ScOCl in R-3m, temperature: 600, doping: 21 / a constant relaxation time in r²SCAN with spin-orbit coupling / Seebeck coefficient with 10²¹ electrons per cm³ at 600 K from the bands alone: -117 μV/K / Seebeck coefficient with 10²¹ holes per cm³ at 600 K from the bands alone: 147 μV/K
Sr3NbON3 in R3m, temperature: 600, bands: hse06, doping: 21 / Boltzmann transport at a constant relaxation time (r²SCAN's bands fitted to HSE06's, with spin-orbit coupling) / Seebeck coefficient with 10²¹ electrons per cm³ at 600 K from the bands alone: -194 μV/K / conductivity mass with 10²¹ electrons per cm³ at 600 K: 2.37 mₑ / complexity factor with 10²¹ electrons per cm³ at 600 K: 2.7 / peak power factor with electrons at 600 K for 10 fs: 44.6 μW/(cm K²) / peak power factor with electrons at 600 K for 10 fs along the best axis: 60.3 μW/(cm K²) / ratio of the best axis's peak power factor with electrons at 600 K to the worst axis's at that doping: 4.4
TiSe3 in Pmmn, temperature: 600, doping: 21 / a constant relaxation time in r²SCAN with spin-orbit coupling / Seebeck coefficient with 10²¹ electrons per cm³ at 600 K from the bands alone: -140 μV/K / Seebeck coefficient with 10²¹ holes per cm³ at 600 K from the bands alone: 79 μV/K
BaH₆Pt in R-3m, temperature: 600, doping: 21 / a constant relaxation time in r²SCAN with spin-orbit coupling / Seebeck coefficient with 10²¹ electrons per cm³ at 600 K from the bands alone: -105 μV/K / Seebeck coefficient with 10²¹ holes per cm³ at 600 K from the bands alone: 103 μV/K
1T-CCl₂Sc₂, temperature: 600, doping: 21 / a constant relaxation time in r²SCAN with spin-orbit coupling / Seebeck coefficient with 10²¹ electrons per cm³ at 600 K from the bands alone: -101 μV/K / Seebeck coefficient with 10²¹ holes per cm³ at 600 K from the bands alone: 159 μV/K
Cs₂Ni₃S₄ in P6₃/mmc, temperature: 600, bands: hse06, doping: 21 / Boltzmann transport at a constant relaxation time (r²SCAN's bands fitted to HSE06's, with spin-orbit coupling) / Seebeck coefficient with 10²¹ electrons per cm³ at 600 K from the bands alone: -127 μV/K / conductivity mass with 10²¹ electrons per cm³ at 600 K: 1.28 mₑ / complexity factor with 10²¹ electrons per cm³ at 600 K: 2.6 / peak power factor with electrons at 600 K for 10 fs: 40.0 μW/(cm K²) / peak power factor with electrons at 600 K for 10 fs along the best axis: 50.6 μW/(cm K²) / ratio of the best axis's peak power factor with electrons at 600 K to the worst axis's at that doping: 2.7
Li₃Se₄TiTl in R3m, temperature: 600, doping: 21 / a constant relaxation time in r²SCAN with spin-orbit coupling / Seebeck coefficient with 10²¹ electrons per cm³ at 600 K from the bands alone: -170 μV/K / Seebeck coefficient with 10²¹ holes per cm³ at 600 K from the bands alone: 211 μV/K
CeLi₂P₂ in P-3m1, temperature: 600, doping: 21 / a constant relaxation time in r²SCAN with spin-orbit coupling / Seebeck coefficient with 10²¹ electrons per cm³ at 600 K from the bands alone: -390 μV/K / Seebeck coefficient with 10²¹ holes per cm³ at 600 K from the bands alone: 238 μV/K
double perovskite AlNbO₆Sr₂, temperature: 600, bands: hse06, doping: 21 / Boltzmann transport at a constant relaxation time (r²SCAN's bands fitted to HSE06's, with spin-orbit coupling) / Seebeck coefficient with 10²¹ electrons per cm³ at 600 K from the bands alone: -162 μV/K / conductivity mass with 10²¹ electrons per cm³ at 600 K: 1.32 mₑ / complexity factor with 10²¹ electrons per cm³ at 600 K: 4.2 / peak power factor with electrons at 600 K for 10 fs: 56.0 μW/(cm K²) / peak power factor with electrons at 600 K for 10 fs along the best axis: 56.0 μW/(cm K²) / ratio of the best axis's peak power factor with electrons at 600 K to the worst axis's at that doping: 1.0
CuH₂Na in I-42d, temperature: 600, bands: hse06, doping: 21 / Boltzmann transport at a constant relaxation time (r²SCAN's bands fitted to HSE06's, with spin-orbit coupling) / Seebeck coefficient with 10²¹ electrons per cm³ at 600 K from the bands alone: -83 μV/K / conductivity mass with 10²¹ electrons per cm³ at 600 K: 0.51 mₑ / complexity factor with 10²¹ electrons per cm³ at 600 K: 4.8 / peak power factor with electrons at 600 K for 10 fs: 38.9 μW/(cm K²) / peak power factor with electrons at 600 K for 10 fs along the best axis: 47.3 μW/(cm K²) / ratio of the best axis's peak power factor with electrons at 600 K to the worst axis's at that doping: 1.4